At the r2SCAN+rVV10 level, cubic potassium hexahydridosilicate (space group Fm-3m) shows a bulk elastic modulus of 22 GPa.

According to r2SCAN, the (10-12) surface plane of La2LuSe3 (space group P-3m1) has a surface energy of 0.53 J/m2.